First-principles data

DFT-r2SCAN predicts that HgTiO3 (space group R-3c) has an electric field gradient V_zz at Hg of 28.9 ×10²¹ V/m², an EFG asymmetry parameter η at the Hg site of 0.00, a Hg quadrupolar coupling constant C_Q (absolute value) of 270 MHz and a maximum mercury nuclear quadrupole resonance (NQR) frequency of 135 MHz.

DFT-r2SCAN gives orthorhombic CdGeAsP (space group I2_12_12_1) a u_rms(Cd) along a at 298 K of 0.118 Å, an rms displacement of Cd along the b axis at 298 K of 0.115 Å, a u_rms of Cd along c at 298 K of 0.124 Å, a u_rms(Ge) along a at 298 K of 0.092 Å, an rms displacement of Ge along the b axis at 298 K of 0.091 Å and a u_rms of Ge along c at 298 K of 0.088 Å.

r²SCAN+rVV10 gives monoclinic Ga2CuAgTe2Se2 (space group C2) a u_rms(Ga) along a at 298 K of 0.114 Å, an rms displacement of Ga along the b axis at 298 K of 0.108 Å, a u_rms of Ga along c at 298 K of 0.113 Å, a u_rms(Te) along a at 298 K of 0.112 Å, an rms displacement of Te along the b axis at 298 K of 0.111 Å and a u_rms of Te along c at 298 K of 0.107 Å.

r²SCAN with HSE06 band edges gives aluminum on the germanium site in α-PbO2-type GeO2 (in the growth that favours it most) (remark: further charges may be stable) a defect formation energy with E_F halfway between the VBM and CBM of 0.82 eV.

r²SCAN with HSE06 band edges predicts that the zinc interstitial in rutile (TiO2) (remark: further charges may be stable) has a trap level E_t − E_v (2+/1+) of 3.25 eV and a trap depth E_c − E_t (2+/1+) of 0.13 eV.

DFT-r2SCAN predicts that rhombohedral AlIn3 (space group R-3m) has an energy above hull (E_hull) of 131 meV atom⁻¹.

DFT-r2SCAN gives Cu2GaRuO4 (space group P-3m1) a magnetic moment on the ruthenium atom of 0.67 μ_B.

r²SCAN + spin-orbit coupling predicts that cubic CoMoTiHf (space group F-43m) has a Ti orbital moment for magnetization along [1 −1 1] of -0.016 μ_B, a Mo orbital moment for magnetization along [1 −1 1] of 0.003 μ_B, a Co orbital moment for magnetization along [1 −1 1] of 0.044 μ_B, a Ti orbital moment for magnetization along [110] of -0.006 μ_B, a Mo orbital moment for magnetization along [110] of 0.001 μ_B and a Co orbital moment for magnetization along [110] of 0.045 μ_B.

DFT-r2SCAN gives hexagonal Ti4AuC2Bi (space group P-6m2) an electric field gradient V_zz at Au of -35.6 ×10²¹ V/m², an EFG asymmetry parameter η at the Au site of 0.00, an Au quadrupolar coupling constant C_Q (absolute value) of 471 MHz, a maximum gold nuclear quadrupole resonance (NQR) frequency of 235 MHz and an electric field gradient V_zz at C of 0.07 ×10²¹ V/m².

r²SCAN + spin-orbit coupling predicts that monoclinic InFeAc2O6 (space group C2/m) has a μ_orb of Fe (spins ∥ [−0.32 −0.22 1]) of 0.018 μ_B and a μ_orb of Fe (spins ∥ [0.69 −0.09 1]) of 0.016 μ_B.

DFT-r2SCAN predicts that AgAlSiS4 (space group I-4) has a polaronic hole mass of 3.1 m0.

r²SCAN+rVV10 gives the 197Au Mössbauer spectrum of LiTl2AuTe2 (space group Ibam) a nuclear quadrupole splitting of Au of -0.31 mm/s, an electric field gradient V_zz at Au of -2.87 ×10²¹ V/m² and an EFG asymmetry parameter η at the Au site of 0.41.

MS2 gives α-IrLi2O3 an atomic volume of 8.8 Å^3/atom.

DFT-r2SCAN gives ZrNb2Mn9 (space group R-3m) an energy above hull (E_hull) of 60 meV atom⁻¹.

GW (G0W0@HSE06) gives orthorhombic SnCdCu2Te2Se2 (space group Fmm2) a calculated direct band gap of 0.69 eV.

DFT-r2SCAN predicts that the 189Os Mössbauer spectrum of tetragonal Os2NaF11 (space group I4/mcm) has a quadrupolar coupling constant at the Os nucleus of 19.24 mm/s, an electric field gradient V_zz at Os of 27.0 ×10²¹ V/m² and an EFG asymmetry parameter η at the Os site of 0.01.